Calculated properties

Mo3WSe8 [Pmm2, orthorhombic] by r2SCAN+rVV10 → density 7.356 g cm⁻³, average nearest-neighbor distance 2.531 angstrom, a-axis lattice constant 3.309 angstrom, b lattice parameter 13.13 angstrom, unit-cell parameter c 5.733 angstrom, mean Se-site bond distance (CN = 3) 2.532 angstrom
TiNbCu2 [Pmm2], on the lattice of TiVCu2 by DFT (LDA) → computed band gap E_g 0.00 eV
FeBe3RbF9 [P1, triclinic] by PBE+U → formation energy from the elements -3.33 eV/atom
TiSnMg2O6 [Pmm2, orthorhombic] by DFT (r2SCAN) → formation energy from the elements -2.45 eV/atom
molybdenum(VI) oxide, isolated sheet, +2.25% biaxial strain in its plane by PET-OMAD-S (machine-learned potential) → total energy per atom referenced to zero strain 8.089 meV/atom, average in-plane stress (tensile positive) 3.002 N/m
Ti2CO [R-3m, rhombohedral], +1% biaxial strain in the (11-20) plane by DFT-PBEsol → perpendicular strain ε_⊥ along the (11-20) normal -0.617 %
Ca2RbAsSe [I-4m2, tetragonal] by BLYP → V/N 42.9 Å3/atom
Al2GaInP4 [R3m, rhombohedral], -2% biaxial strain in the (0001) plane by DFT-PBEsol → a-axis lattice constant 3.853 angstrom, unit-cell parameter c 39.05 angstrom, density 3.596 g cm⁻³, average nearest-neighbor distance 2.369 angstrom, shortest Al–neighbor distance in the first coordination shell 2.348 angstrom, first-shell Al bond distance (max.) 2.364 angstrom